Simulation summary

## In3Al3P5As (No. 8)
HSE06 hybrid DFT results
density ρ: 3.882 g cm⁻³
mean distance to the closest neighbouring atom: 2.423 Å
unit cell dimension a: 14.99 Å
lattice parameter b: 4.031 Å
lattice parameter c: 9.627 Å
interaxial angle β in the conventional cell: 105.6 deg

## NaInHfF6 (No. 149)
r2SCAN meta-GGA results
density ρ: 4.321 g cm⁻³
mean distance to the closest neighbouring atom: 2.124 Å
unit cell dimension a: 5.851 Å
average distance from the Hf site to its 6 nearest neighbors: 2.007 Å